Computed values

[RPA, on RPBE's structures] HfZrCN (P4/mmm, No. 123), (110) slab, sites: 2: adsorption energy of CO in the RPA = -0.41 eV
[G0W0 with spin-orbit coupling] CdSeS (P213, No. 198): calculated band gap = 1.97 eV
[r2SCAN meta-GGA] Ag2Te4O11 (Pmmn): formation energy = -0.83 eV per atom
[learned potential, on a structure that it relaxed and DFT didn't] Zr24Ti8InPb18C16As (P3m1, No. 156), (0001) slab, slab: large: adsorption energy of OH by a learned potential, on a structure that it relaxed and DFT didn't = 0.81 eV
[r2SCAN meta-GGA] Y2WO6 (yttrium oxytungstate) (P321, No. 150): density = 6.33 g/cm³, cohesive energy = 6.99 eV/atom; vs expt.: Y2WO6 (P21/m): density = 6630 kg/m³
[r2SCAN meta-GGA] PtGe3O8 (C2/c, No. 15): formation energy = -1.48 eV per atom
[r2SCAN+rVV10] Zn2SbN3 (Cc): density = 6.38 g/cm³, energy above competing phases = 38 meV/atom, cohesive energy = 3.44 eV/atom
[r2SCAN meta-GGA] YHfN2 (R-3m, No. 166), (10-14) slab: adsorption energy of whole NH3 in r2SCAN = -0.78 eV
[r2SCAN meta-GGA] Zr12Au4C9Bi6 (P1): formation energy = -0.71 eV per atom
[phonons alone in r2SCAN, at 300 K] HfNiCu2 (Pmmn, No. 59): mean free path of electrons at 300 K in r2SCAN = 7.2 nm
[HSE06 hybrid DFT] BeGaB3O7 (P21/m, No. 11): volume = 7.6 Å³ per atom
[r2SCAN meta-GGA] Li5Zn2GaN4 (I-4): magnetic moment = 0.00 μB per atom
[r2SCAN meta-GGA] Re2P (Pnma), (210) surface: surface energy = 2.47 J/m²
[r2SCAN+U] CuAl2O4 (I41/amd), (110) surface: ionization energy = 6.27 eV
[r2SCAN meta-GGA] BaIr2Si2 (I4/mmm, No. 139): volume = 20.5 Å³ per atom
[r2SCAN meta-GGA] Ti2SnB2 (P-6m2, No. 187), (0001) slab, slab: large: adsorption energy of H by r2SCAN = -1.34 eV, adsorption energy of CH3 by r2SCAN = -0.80 eV, adsorption energy of H less that of CH3 by r2SCAN = -0.54 eV
[r2SCAN+rVV10] PdS2 (palladium disulfide) (C2/c, No. 15), (100) slab: surface energy = 0.85 J/m²
[r2SCAN meta-GGA] NaLi2Ni2O4 (C2/m, No. 12): bulk modulus = 75 GPa
[r2SCAN+rVV10] MgB12H12 (magnesium dodecahydrododecaborate) (R-3, No. 148): hole self-trapping energy = 0.38 eV, depth of the self-trapped hole's level = 1.05 eV
[HSE06 hybrid DFT] AgAl2PSeS (C2, No. 5): volume = 22.1 Å³ per atom
[r2SCAN meta-GGA] AlZr3GeSiSe3 (Pmn21, No. 31): shear modulus = 76 GPa, Young's modulus = 186 GPa
[an estimate of Ce³⁺'s light (r2SCAN+U ΔSCF and a learned potential's force constants)] La2BeAl2O7 (P-421m, No. 113): estimated Stokes shift of Ce³⁺ = 0.24 eV, estimated width of each of Ce³⁺'s two emission bands at 300 K = 206 meV
[r2SCAN meta-GGA] Pt3GaGe5 (P3m1, No. 156): calculated band gap = 0.00 eV
[r2SCAN+U+rVV10] Sr3CuO2(O2)2 (P21/c): formation energy = -2.11 eV per atom
[HSE06 with spin-orbit coupling where it matters, averaged at 300 K, over all directions] MgBe3Se4 (Amm2, No. 38): mean hole mass in HSE06 = 0.66 mₑ
[r2SCAN+U] MnO (manganous oxide) (I-4m2, No. 119), (100) slab, on: cation (remark: with the H2O split): adsorption energy of H2O on a metal or metalloid ion = -1.26 eV, adsorption energy of CO on a metal or metalloid ion less that of H2O = 0.70 eV
[r2SCAN+U] Mn8Sb16O33 (P1, No. 1): density = 5.25 g/cm³, energy above competing phases = 31 meV/atom
[r2SCAN meta-GGA] PrFe4As12 (Im-3, No. 204): density = 7.33 g/cm³, energy above competing phases = -2 meV/atom, states at Fermi level = 0.33 per eV per atom
[r2SCANh] TlAgZn2Se4 (I-42m, No. 121): calculated least direct gap = 0.92 eV, calculated band gap with spin-orbit coupling = 0.83 eV, density = 6.14 g/cm³, energy above competing phases = 20 meV/atom
[r2SCAN meta-GGA] TlSbO2 (C2/c): formation energy = -1.19 eV per atom
[r2SCAN+rVV10] AgBi2O2(PO4) (P21, No. 4): shear modulus = 21 GPa, Young's modulus = 58 GPa
[r2SCAN meta-GGA] TbIr3B2 (P6/mmm, No. 191): volume = 13.4 Å³ per atom